DFT results

- single C_Al defect in the first atomic layer of Al3Sc(111) (Al/Sc termination), C displaced from the lattice site after relaxation: rev-vdW-DF2 (remark: this method missed its lab check on pure metals; run without spin, though it may be magnetic) C-on-Al formation energy E_form (chemical potentials: gas-phase CH4 − 2 H2 for C, elemental solid for Al) 2.59 eV, E_seg (vs. equivalent site 4.9 Å deep, negative when this site is preferred) -0.62 eV
- adsorbate-free Ir(111), Cl atom (in Cl4Ta; bonded to Ta, and to Ir of the surface; one of 3 alike) of the adsorbed product of the step TaCl5 → TaCl4* + Cl*, θ = 0.98 nm⁻²: PBEsol ΔSCF on r2SCAN+rVV10 geometries (remark: not checked against measurements; the product may have lower forms) Cl 2p3/2 BE shift (adsorbate-free surface's work function added, ref. average of the inequivalent Ta-bonded Cl atoms in TaCl5 gas) -1.58 eV
- dissociation of adsorbed CH3NHC into adsorbed CH2NHC and H on Ru(10-11): r2SCAN+rVV10//rev-vdW-DF2 (remark: the same calculation in rev-vdW-DF2 missed its lab check) ETS − EIS, with the adsorbed reactant as initial state 0.82 eV
- MgNiGe in Pnma: r²SCAN (remark: not checked against measurements) G/A (ballistic) across (111) 0.590 ×10¹⁵ S/m², ballistic conductance per area, mean over all planes 0.535 ×10¹⁵ S/m²
- diamond cubic Si, Pd–H defect pair (Pd(Si)–H(i)), spin magnetic moments of 0 and 1 μB in charge states +1 and 0, respectively: HSE (remark: such values missed their lab check) reorganisation energy λ for q = +1, starting at the q = 0 equilibrium geometry 0.13 eV, Huang–Rhys factor for lattice relaxation after the charge-state change 0 → +1, evaluated in charge state +1 7.2, 1D effective phonon energy ħΩ, charge +1, +1/0 CCD 18 meV, reorganisation energy λ for q = 0, starting at the q = +1 equilibrium geometry 0.11 eV, Huang–Rhys factor for lattice relaxation after the charge-state change +1 → 0, evaluated in charge state 0 6.8, 1D effective phonon energy ħΩ, charge 0, +1/0 CCD 16 meV
- the gas-phase ligand exchange Ni(CH2CHCH2)Cp + SiH2Cl2 → NiCpCl + SiH2ClCH2CHCH2: ωB97M-V//ωB97X-D3(BJ) (remark: not checked against measurements; spin-contaminated; part of the path wasn't followed, so the barrier may be higher) enthalpy of the singlet transition state relative to the separated reactants at 298 K 98.7 kJ mol⁻¹
- cuprite (Cu2O), Ti interstitial defect (Ti(i)), under the most favourable growth conditions for the dopant, Δμ_Ti = -6.86 eV relative to the elemental phase: r2SCAN with HSE06 band edges (remark: a lower state may be missing; an unsure finite-size correction; not checked against measurements) defect formation energy ΔHD,q (q = +3, EF = EV) 5.02 eV
- amorphous SiO2 with 4.1 OH per nm², bis(diethylamino)silane adsorbed on a full inhibitor layer of (dimethylamino)trimethylsilane (bound by SiMe3(NMe2) + H* → SiC3H9* + C2H7N; 2.8 per nm²), less one molecule per cell,, 1.45 nm² cell, gas at 10 Pa: transition-state theory on r2SCAN+rVV10 (remark: not checked against measurements; one patch of a glass that a learned potential made; the slab has a lower form; with estimated vibrations) log10 of the equilibrium fractional coverage by the intact molecule at 250 °C, ignoring reactions -8.8
- 4H-SiC in P6_3mc, no. 186, Ti–vacancy defect pair (Ti(Si)–V(C)), 4H polytype, charge +1, spin 1/2, on the hexagonal site of C and the quasi-cubic site of Si, about Cs symmetry, nucleus: C with 4 Si at 1.86 to 1.89 Å, 3.64 Å from the atom with the most spin, mean of 2 alike: HSE carbon-13 contact hyperfine coupling 10.6 MHz, anisotropic ¹³C HFC A_aniso (A∥ = A_iso + 2A_aniso) 2.59 MHz, integrated spin magnetization in the atom's Voronoi volume 0.027 electrons, PAW-sphere s spin population of the atom 0.002 electrons, integrated p spin density inside the atomic PAW sphere 0.012 electrons
- lone W atom on unsupported monolayer 1H-MoS2 with one S vacancy on the upper face, under 4% in-plane biaxial tension: rev-vdW-DF2 on r2SCAN+rVV10 geometries (remark: the same calculation in r2SCAN+rVV10 missed its lab check) binding strength at the deepest site, measured from the isolated atom (positive if bound) 6.19 eV, energy at the top of the pass-through barrier, relative to the atom far from the sheet -4.07 eV, ΔE_min (ref. adatom on pristine sheet) -0.84 eV, saddle-point energy for permeation through the sheet, relative to an adatom on the pristine sheet 1.28 eV
- a-Al2O3 with a surface OH coverage of 7.2 per nm², reaction O-H* + Ru(tmm)(CO)3 → O-Ru(CO)3(tmm·H)* (Ru(tmm)(CO)3 = tricarbonyl(trimethylenemethane)ruthenium) at a full inhibitor layer of acetylacetone (enol) (bound by Hacac + OH* → C5H7O2* + H2O; 3.6 per nm²), 1.11 nm² supercell: ωB97M-V//r2SCAN+rVV10 (remark: not checked against measurements; a surface atom is drawn up, over an unknown barrier; one patch of a glass that a learned potential made; the slab has a lower form) energy of the adsorbed products relative to the separated reactants 1.53 eV
- amorphous InGaZnO4 (cooled at 3 K/ps), Zn atom (neighbours O at 1.92, 1.93 and 2.12 Å; H at 1.63 Å; nearest metal Ga at 3.03 Å; 1.63 Å from the defect) at interstitial H (charge -1; as H on metal; nearest metals Zn at 1.6 Å, In at 1.8 Å, In at 3.4 Å, In at 3.4 Å and Zn at 3.4 Å): r²SCAN (remark: not checked against measurements; a learned potential made the glass; usually not the lowest form at this charge; includes a lasting rearrangement of the glass; without the cell's charged background, about 0.2 eV higher per unit of positive charge; with the core hole its sign may differ) initial-state zinc 1s core-electron binding energy minus its mean value in the film without defects 0.23 eV, initial-state chemical shift of the Zn 1s XPS binding energy from the same atom's defect-free value 0.18 eV